First-principles data

Q: What does HSE06 give for HfNb2N3 [P-6m2]?
A: The density of states within about 0.4 eV of the Fermi level is 0.216 states/eV per atom.